DFT results

[DFT-r2SCAN] cubic AlP (F-43m), 30° Shockley partial, Burgers vector 1/6⟨112⟩, line along ⟨110⟩, glide plane (111), core structure: glide set, with its core atoms paired along the line, dipole array with cores 19 Å apart (remark: not checked against measurements): shortest Al-P bond length at the P core = 2.32 Å, maximum Al–P bond length at the P core = 2.46 Å, homonuclear P-P bond length, P core = 2.28 Å